Calculated properties

Crystal; Space group; Case; Functional; Result
triclinic PdPtSn2S8; P-1; biaxially strained by +2.4% in the (100) plane; r2SCAN0; theoretical band gap Eg 1.68 eV
antiperovskite SnY3C; -; -; AM05; enthalpy of formation -0.71 eV per atom